Simulation summary

amorphous Al2O3 with 7.2 OH per nm², reaction CF3COOH → C2O2F3* + H*, 1.11 nm² cell, gas at 10 Pa; transition-state theory on HSE06-D3(BJ)//r²SCAN+rVV10 (remark: r2SCAN+rVV10 missed its lab check on sticking probabilities; no saddle was found; one patch of a glass that a learned potential made; the slab has a lower form); log10 of the forward turnover frequency in s⁻¹ at 250 °C, neglecting the reverse reaction 4.3